Calculated properties

Calculations on the gas-phase reaction Cu(guan) → Cu + guan (guan: N,N'-diisopropyl-2-dimethylamidoguanidinato) with PBE0-D3(BJ) yield a shortest Cu-N distance to the leaving ligand in the reactant of 1.994 Å, a longest Cu-N distance to the leaving ligand in the reactant of 1.997 Å, a total Wiberg-Mayer bond order to the leaving ligand of 0.68, a Bader charge on the leaving ligand in the reactant of -0.55 e and an electronic dissociation energy to unrelaxed fragments of 313 kJ/mol.